Simulation summary

When ordered Ta2Se0.5S0.5 in P4mm, #99 is calculated with r2SCAN+rVV10, the imaginary dielectric function ε_2 (interband only) at 0.5 eV is 82, the imaginary dielectric function ε_2 (interband only) at 0.75 eV is 51, the imaginary dielectric function ε_2 (interband only) at 1 eV is 39, the imaginary dielectric function ε_2 (interband only) at 1.25 eV is 41, the imaginary dielectric function ε_2 (interband only) at 1.5 eV is 29 and the imaginary dielectric function ε_2 (interband only) at 2 eV is 15.
When CaYZn2Al2 in P-3m1, #164 is calculated with DFT (r2SCAN), the imaginary dielectric function ε_2 (interband only) at 3 eV is 12 and the imaginary dielectric function ε_2 (interband only) at 5 eV is 5.5.
We ran DFT (r2SCAN) on CaSc3Pt4 in P4/mmm, #123 and found that its imaginary dielectric function ε_2 (interband only) at 0.5 eV is 33, its imaginary dielectric function ε_2 (interband only) at 0.75 eV is 11, its imaginary dielectric function ε_2 (interband only) at 1 eV is 17, its imaginary dielectric function ε_2 (interband only) at 1.25 eV is 15, its imaginary dielectric function ε_2 (interband only) at 1.5 eV is 9.3 and its imaginary dielectric function ε_2 (interband only) at 2 eV is 8.2.
When FeNiP6 in C2/m, #12 is calculated with DFT (r2SCAN), the imaginary dielectric function ε_2 (interband only) at 0.5 eV is 3.7, the imaginary dielectric function ε_2 (interband only) at 0.75 eV is 2.3, the imaginary dielectric function ε_2 (interband only) at 1 eV is 2.9, the imaginary dielectric function ε_2 (interband only) at 1.25 eV is 5.9, the imaginary dielectric function ε_2 (interband only) at 1.5 eV is 8.2 and the imaginary dielectric function ε_2 (interband only) at 2 eV is 16.
When ScIr3B3 in P63/m, #176 is calculated with DFT (r2SCAN), the imaginary dielectric function ε_2 (interband only) at 3 eV is 18 and the imaginary dielectric function ε_2 (interband only) at 5 eV is 9.4.
We ran DFT (r2SCAN) on Hf4GaBi in I422 and found that its imaginary dielectric function ε_2 (interband only) at 0.5 eV is 37, its imaginary dielectric function ε_2 (interband only) at 0.75 eV is 28, its imaginary dielectric function ε_2 (interband only) at 1 eV is 24, its imaginary dielectric function ε_2 (interband only) at 1.25 eV is 22, its imaginary dielectric function ε_2 (interband only) at 1.5 eV is 20 and its imaginary dielectric function ε_2 (interband only) at 2 eV is 15.
We ran r2SCAN+rVV10 on RbK2Te3 in Cmcm, #63 and found that its imaginary dielectric function ε_2 (interband only) at 0.5 eV is 0.80, its imaginary dielectric function ε_2 (interband only) at 0.75 eV is 0.19, its imaginary dielectric function ε_2 (interband only) at 1 eV is 0.05, its imaginary dielectric function ε_2 (interband only) at 1.25 eV is 0.08, its imaginary dielectric function ε_2 (interband only) at 1.5 eV is 0.16 and its imaginary dielectric function ε_2 (interband only) at 2 eV is 0.11.
When Sr2Cu3AgAs4 in P-4m2, #115 is calculated with DFT (r2SCAN), the imaginary dielectric function ε_2 (interband only) at 0.5 eV is 48, the imaginary dielectric function ε_2 (interband only) at 0.75 eV is 27, the imaginary dielectric function ε_2 (interband only) at 1 eV is 16, the imaginary dielectric function ε_2 (interband only) at 1.25 eV is 7.5, the imaginary dielectric function ε_2 (interband only) at 1.5 eV is 5.1 and the imaginary dielectric function ε_2 (interband only) at 2 eV is 3.9.